According to r2SCAN+D3(BJ), AlGa3Sn4Te4 (Pm) has a volume of 32.3 Å³ per atom.
According to DFT (PBEsol), AuCoF6 (P-1) has a maximum site-projected spin moment of 3.113 μB.
At the DFT (r2SCAN) level, a (010) slab of ZrTiTe3 (P21/m) (5.7 Å film) shows an ionization potential (IP) of 4.74 eV.
At the rVV10 level, Hf4SSeTe6 (Pm) shows an enthalpy of formation of -0.78 eV/atom.